First-principles data

Q: What does LDA give for PdBrCl [P2/c] (2/2 SL) (remark: doubtful: the gap is so narrow that the bands may be inverted)?
A: The hole mass (harmonic mean over directions) is 1.429 m_e.

Task: estimate the GLLB-SC result for GaBiSb₂Se₆ [P1] (1/1 SL).
Answer: mean electron mass 0.60 m_e

Q: What does AM05 give for TaNbVC₂ [R3m]?
A: The density of states within about 0.4 eV of the Fermi level is 0.418 states/eV per atom.

Q: What does Stillinger-Weber (force field) give for Cd₃HgS₂Te₂ [P3m1]?
A: The elastic constant C44 is 23.14 GPa, the highest zone-centre vibration of the computed cell is 348.9 cm⁻¹, the Poisson's ratio (Hill average) is 0.290, the longitudinal speed of sound in a polycrystal is 3.612 km/s, the transverse speed of sound in a polycrystal is 1.963 km/s and the elastic Debye temperature is 212.1 K.